DFT results

With ωB97M-V/SMD//B3LYP-D4 with no outer waters, we obtain for Cr(C2H8N2)2(H2O)2³⁺ (aq) (octahedral, quartet, ligand bound by 4 amine N; ligand, in any protonation state: ethylenediamine) an intrinsic atomic orbital charge on Cr of 1.48 e, a mean intrinsic atomic orbital charge per ethylenediamine ligand of 0.57 e, a mean intrinsic atomic orbital charge per water ligand of 0.19 e, an intrinsic atomic orbital charge on the most positive H of 0.450 e and a spin population on Cr of 3.09.

Calculations on [CrO2(C4H5O6)(OH)](aq) (tetrahedral, singlet, ligand bound by 1 alcohol O, protonated at alcohol O and carboxyl O ×2; ligand, in any protonation state: L-tartrate) with ωB97M-V/SMD//B3LYP-D4 with no outer waters yield an intrinsic atomic orbital charge on Cr of 1.47 e, an intrinsic atomic orbital charge on the L-tartrate ligand of -0.28 e, an intrinsic atomic orbital charge on the hydroxide ligand of -0.29 e, a mean intrinsic atomic orbital charge per oxo ligand of -0.45 e and an intrinsic atomic orbital charge on the most positive H of 0.440 e.